Simulation summary

LDA predicts that neutral V_As (site 1 of 5) in ordered Ga0.75Al0.25P0.375As0.625 [Pm] (32-atom cell, from the pure elements) (remark: doubtful: it includes the strain energy of another functional's geometry) has a defect formation enthalpy ΔHf of 3.30 eV. GGA-PBEsol predicts that neutral Al_As (site 1 of 2) in ordered In0.4Al0.6As0.8Sb0.2 [I-4m2] (30-atom cell) (remark: doubtful) has a net μ_spin per cell of 0.280 μ_B and a maximum site-projected spin moment of 0.034 μ_B. r²SCAN gives a neutral Al-on-Cu antisite (next to 4 Al, 6 Cu and 2 Ti) in TiCu2Al [P2/m] (36-atom cell) an average outward relaxation of the first-neighbor shell around the defect of 0.014 Å and a max. displacement of host atoms of 0.156 Å. GGA-PBEsol predicts that an ordered TiIn0.5Ga0.5(110) slab [P4/mmm] (6.1 Å film) has a surface energy of 1.58 J/m².